We ran GFN1-xTB (tight binding) on ordered Al0.5Ga0.5P0.25As0.75 (Amm2, no. 38) and found that its volume per atom is 22.5 Å^3/atom.
When Co5Pd2 (C2/m, no. 12) is calculated with PBE, the DOS within ~0.4 eV of EF is 1.083 states/eV per atom, the DOS spin polarization near EF is -67.19 % and the largest atomic spin magnetic moment is 1.855 μB.
When the (10-10) surface of 2H-LiNbS2 (P63/mmc) (8.7 Å film) is calculated with PBE (remark: doubtful: it includes the strain energy of another functional's geometry), the surface energy σ is 1.45 J/m^2.
We ran PBEsol on NaLiNb2O6 (R3) and found that its volume per atom is 11.3 Å^3/atom.
We ran PBE on Ga substituting for Pt (next to 6 Cu and 6 Pt) in IrPt2Cu3 (P3m1) (25% Ga) and found that its DOS within ~0.4 eV of EF is 0.762 states/eV per atom and its DOS spin polarization near EF is -1.97 %.
We ran r2SCAN on a La atom occupying a Sc lattice site in ScTaO4 (scandium tantalate) (C2/c, no. 15) (1/4 substitution) and found that its calculated largest spacing between adjacent energy levels near the Fermi level is 4.308 eV and its calculated energy of the lowest unoccupied state relative to the highest occupied state is 4.308 eV.
We ran BLYP+D3(BJ) on the (001) face of cubic strontium disilicide (slab thickness = 6.5 Å) and found that its workfunction is 2.66 eV.
When a neutral missing Br atom in ordered Cs0.5K0.5Br0.5I0.5 (Pmm2, no. 25) (32-atom supercell, +1% in-plane biaxial strain, (100)-oriented in the ordered crystal's frame) is calculated with HSE06, the calculated largest spacing between adjacent energy levels near the Fermi level is 4.254 eV and the largest atomic spin magnetic moment is 0.013 μB.
When HfGeSi4N8 (Pm) is calculated with PET-OMat-S (machine-learned potential) (remark: doubtful: the cell and its end members may not have kept one structure), the mixing energy relative to GeSi2N4 and HfSi2N4 in the Pm structure is 21.71 meV/atom.
When La3TiO6 (P-62m, no. 189) is calculated with PBEsol, the net spin moment is 0.07 μ_B/atom.
When a two-dimensional crystal of ordered Hf0.5Zr0.5S1.25Se0.75 (Cm, no. 8) (2 monolayers) is calculated with r2SCAN, the hole effective mass (harmonic mean over directions) is 0.222 m_0.
We ran HSE06@PBE on the (100) face of t-zirconium oxide (slab thickness = 7.2 Å) and found that its calculated smallest valence-to-conduction band gap at the same k-point is 5.369 eV. Experiment gives ZrO2 (tetragonal, P42/nmc) a smallest direct gap of 5.87 eV (film, nanostructure, 5 nm layers in Al2O3 nanolaminate, Al2O3 absorption subtracted, optical transmission and reflection).
We ran LDA on the (010) face of BaSe2 (barium diselenide) (C2/c, no. 15) (slab thickness = 7.2 Å) and found that its E_vac − E_VBM is 3.87 eV.
When a neutral Si-on-Sn antisite in SnSi3 (P-4m2) (32-atom cell, Si-rich) is calculated with PBE, the energy of formation is 0.16 eV.
When a neutral Ni-on-Si antisite in CoNi3Si8 (Pm-3m, no. 221) (24 atoms/cell) is calculated with PBEsol, the DOS within ~0.4 eV of EF is 0.316 states/eV per atom.
We ran SevenNet-0+D3(BJ) (machine-learned potential) on ordered W0.5Mo0.5S1.25Se0.75 (Cm, no. 8) and found that its ΔEf is -0.90 eV atom⁻¹.
We ran SevenNet-l3i5 (machine-learned potential) on WCrO6 (P4cc, no. 103) and found that its volume per atom is 13.8 Å^3/atom.
We ran HSE03 on the (100) face of Li3AgCl3Br (I4mm, no. 107) (slab thickness = 5.2 Å) and found that its E_vac − E_VBM is 7.21 eV.
When the (0001) face of tistarite (titanium sesquioxide) (slab thickness = 9.3 Å) is calculated with PBEsol, the nearest-neighbor distance averaged over all atoms is 1.925 Å, the film thickness (nucleus to nucleus) is 7.901 Å and the shortest nearest-neighbor distance is 1.818 Å.
We ran PBEsol on a neutral Ga vacancy (next to 4 P) in Ga3P2As (I-4m2) (30-atom cell) and found that its calculated largest spacing between adjacent energy levels near the Fermi level is 1.071 eV and its calculated energy of the lowest unoccupied state relative to the highest occupied state is 0.000 eV.
We ran WC on the (11-20) face of ZnInAlO4 (R3m, no. 160) (slab thickness = 4.9 Å) (remark: doubtful: it includes the strain energy of another functional's geometry) and found that its surface energy σ is 1.46 J/m^2.
We ran PBE on the (11-20) face of InAlSbBi (R3m, no. 160) (slab thickness = 4.6 Å) and found that its E_vac − E_VBM is 4.73 eV.
When the (110) surface of ZnTe (F-43m) (8.7 Å film) is calculated with PBE0@PBE, the calculated energy band gap is 3.26 eV. Measurements on bulk ZnTe (sphalerite, F-43m) find a band gap of 2.2 eV.
When the (10-10) face of 2H-aluminum nitride (slab thickness = 10.8 Å) is calculated with PBEsol, the surface energy σ is 2.31 J/m^2.